First-principles data

tetragonal CsRbBr₂F₂ in No. 107, (110) face, thickness t = 11.8 Å by DFT-HSE06 -> theoretical minimum direct band gap 3.990 eV
Al4As3Sb in I-42m, Bi substituting for Sb, 1 in 4 by r2SCAN-L -> substitution energy 0.72 eV
hexagonal TaNb₂WS₈ in No. 187, neutral missing sulfur atom (VS) (site 3 of 4), 48 atoms/cell by MS0 -> density of states N(E) averaged over approximately E_F ± 0.4 eV 0.423 states/eV per atom
orthorhombic LaRhIn₂ in No. 63, (001) face, thickness t = 4.0 Å by DFT-r2SCAN -> nearest-neighbor distance averaged over all atoms 2.680 Å, height difference between the highest and lowest nuclei in the film 3.028 Å, shortest interatomic contact 2.572 Å
YPt2Pd3 in R-3m, (0001) surface, 7.0 Å film by DFT-r2SCAN -> E_vac − E_F 4.21 eV
Pt2Al in Pnma, Cd substituting for Al, 1 in 8 by N12 -> substitution energy 2.18 eV
Ti2NbSn in P42/mmc, Zr substituting for Nb, 1 in 8 by DFT (LDA) (remark: doubtful: it includes the strain energy of another functional's geometry) -> substitution energy -0.17 eV
IrRh3 in Pmmm, (110) surface, 4.4 Å film by HSEsol+SOC (remark: doubtful) -> density of states N(E) averaged over approximately E_F ± 0.2 eV 0.909 states/eV per atom
rhombohedral MgPb₃S₂Se₂ in No. 160, (112̄0) face, thickness t = 8.2 Å by DFT-HSE06 -> IP 5.24 eV
hexagonal NbNi₂ in No. 194 by HSE03 -> theoretical band-gap energy 0.00 eV
rhombohedral SrMg₂Pt in No. 160, (112̄0) face, thickness t = 6.9 Å by PET-MAD-S 1.6 (machine-learned potential) -> surface energy σ 0.75 J m-2
triclinic Ga₄Al₃As₇ in No. 1, neutral antisite arsenic on the gallium sublattice (AsGa) (site 2 of 2), relative to the pure elements, supercell of 42 atoms by rev-vdW-DF2 (remark: doubtful: it includes the strain energy of another functional's geometry) -> E_form 1.99 eV